Computed values

Crystal & Space group & Theory & Mean atomic volume [Å³ per atom] \\
\hline
In2TaTi3 & P-3m1 & HSE06 hybrid DFT & 18.2 \\